First-principles data

Formula	Space group	System	Method	Distance from Pt to Al (the 2nd nearest Al) [Å]	Stretching force constant between Pt and Al (the 2nd nearest Al) [eV/Å²]
wurtzite AlN	P63mc	interstitial Pt, neutral	DFT-r2SCAN	2.30	11.8